NaMgAs (sodium magnesium arsenide) in R$\bar{3}$m; hybrid DFT (HSE06); theoretical E$_{g}$ 1.74 eV